Calculated properties

Crystal & Space group & System & Theory & Remark & Result \\
\hline
AgPtO2 & P2/m & - & a photodiode's simulation (drift-diffusion, with HSE06's gap and AMSET on r2SCAN's bands) & - & photodiode f_3dB 1.26 GHz; efficiency-bandwidth product 1.26 GHz; saturation current density J_sat 73.8 A/cm²; quantum efficiency under 193 nm illumination 100 % \\
Mg3 S2 Se1 & Cc, monoclinic & - & a photodiode's simulation (drift-diffusion, with HSE06's gap and AMSET on r2SCAN's bands) & - & photodiode f_3dB 20.17 GHz; efficiency-bandwidth product 20.17 GHz; saturation current density J_sat 1330.9 A/cm²; quantum efficiency under 213 nm illumination 100 % \\
Ag1 F6 Ge1 Li1 & P3̄1c, trigonal & - & a photodiode's simulation (drift-diffusion, with HSE06's gap and AMSET on r2SCAN's bands) & - & photodiode f_3dB 0.72 GHz; efficiency-bandwidth product 0.72 GHz; saturation current density J_sat 25.1 A/cm²; quantum efficiency under 193 nm illumination 100 % \\
Ag2 Be1 Ge1 Se4 & I4̄, tetragonal & - & a photodiode's simulation (drift-diffusion, with HSE06's gap and carriers and r2SCAN's spectrum) & for evenly absorbed light, since the calculation absorbs none & photodiode f_3dB 18.28 GHz; saturation current density J_sat 6352.3 A/cm² \\
scheelite-type barium molybdate & I4₁/a, tetragonal & - & a photodiode's simulation (drift-diffusion, with HSE06's gap and AMSET on r2SCAN's bands) & for evenly absorbed light, since the calculation absorbs none & photodiode f_3dB 0.12 GHz; saturation current density J_sat 32.9 A/cm² \\
Ga1 Sb3 Se6 & P2₁/m, monoclinic & - & a photodiode's simulation (drift-diffusion, with HSE06's gap and carriers and r2SCAN+rVV10's spectrum) & - & photodiode f_3dB 2.48 GHz; efficiency-bandwidth product 1.63 GHz; saturation current density J_sat 813.8 A/cm²; quantum efficiency under 980 nm illumination 66 % \\
La2MgSnO6 & P21/c & - & a photodiode's simulation (drift-diffusion, with HSE06's gap and AMSET on r2SCAN's bands) & for evenly absorbed light, since the calculation absorbs none & photodiode f_3dB 2.6929 GHz; saturation current density J_sat 1754.7 A/cm² \\
In1 Sb3 Se6 & R3m, rhombohedral & - & a photodiode's simulation (drift-diffusion, with HSE06's gap and carriers and r2SCAN+rVV10's spectrum) & - & photodiode f_3dB 7.87 GHz; efficiency-bandwidth product 7.87 GHz; saturation current density J_sat 1781.7 A/cm²; quantum efficiency under 980 nm illumination 100 % \\
Os1 Sb1 Se1 & P2₁/c, monoclinic & - & a photodiode's simulation (drift-diffusion, with HSE06's gap and AMSET on r2SCAN's bands) & for evenly absorbed light, since the calculation absorbs none & photodiode f_3dB 1.16 GHz; saturation current density J_sat 491.4 A/cm² \\
B2 Ba1 O6 Zn2 & P2₁2₁2₁, orthorhombic & - & a photodiode's simulation (drift-diffusion, with HSE06's gap and AMSET on r2SCAN's bands) & - & photodiode f_3dB 0.101 GHz; efficiency-bandwidth product 0.09 GHz; saturation current density J_sat 68.1 A/cm²; quantum efficiency under 213 nm illumination 86 % \\
Ir1 Se1 Sn1 & P2₁/c, monoclinic & - & a photodiode's simulation (drift-diffusion, with HSE06's gap and carriers and r2SCAN's spectrum) & - & photodiode f_3dB 27.05 GHz; efficiency-bandwidth product 27.05 GHz; saturation current density J_sat 9300.9 A/cm² \\
AgAlS₂ (silver aluminium sulfide) & P3m1, trigonal & wavelength: 193, thickness: 2000, diameter: 50, bias: 3, gap: HSE06, bands: hse06 & a photodiode's simulation (drift-diffusion, with HSE06's gap and carriers and r2SCAN's spectrum) & - & photodiode f_3dB 2.77 GHz; quantum efficiency under 193 nm illumination 100 %; efficiency-bandwidth product 2.77 GHz; saturation current density J_sat 331.4 A/cm² \\
BeTe (beryllium telluride) & F4̄3m, cubic & - & a photodiode's simulation (drift-diffusion, with HSE06's gap and carriers and r2SCAN+rVV10's spectrum) & for evenly absorbed light, since the calculation absorbs none & photodiode f_3dB 88.35 GHz; saturation current density J_sat 35959.9 A/cm² \\
In2 Rb4 S5 & P1̄, triclinic & - & a photodiode's simulation (drift-diffusion, with HSE06's gap and AMSET on r2SCAN's bands) & - & photodiode f_3dB 0.58 GHz; efficiency-bandwidth product 0.57 GHz; saturation current density J_sat 12.4 A/cm²; quantum efficiency under 355 nm illumination 98 % \\
alpha-boron suboxide & - & - & a photodiode's simulation (drift-diffusion, with HSE06's gap and AMSET on r2SCAN's bands) & - & photodiode f_3dB 35.30 GHz; efficiency-bandwidth product 35.30 GHz; saturation current density J_sat 2052.9 A/cm²; quantum efficiency under 248 nm illumination 100 % \\
Hg3ZrS2Cl6 & P21/c & - & a photodiode's simulation (drift-diffusion, with HSE06's gap and AMSET on r2SCAN's bands) & - & photodiode f_3dB 0.70 GHz; efficiency-bandwidth product 0.70 GHz; saturation current density J_sat 97.3 A/cm²; quantum efficiency under 266 nm illumination 100 % \\